{"formula": "SrPdCuAsSb", "sg": "Cmme", "case": "P(As) defect, 1 out of 6", "xc": "r2SCAN meta-GGA", "remark": "doubtful: it includes the strain energy of another functional's geometry", "substitutional energy [eV]": 0.10}
{"formula": "Sc3Ru2In3", "sg": "P31m", "xc": "optPBE-vdW", "DOS near E_F (about ±0.4 eV) [states/eV per atom]": 0.718}